DFT results

crystal; space group; case; theory; remark; result
ZnSnO2; P4mm; -; DFT-LDA; without LO-TO splitting; highest-frequency Γ mode without LO–TO splitting 557 1/cm
Ga₃AlO₆; #8; -0.5% biaxial strain in the (001) plane; GFN1-xTB (tight binding); -; average volume per atom 11.0 Å^3/atom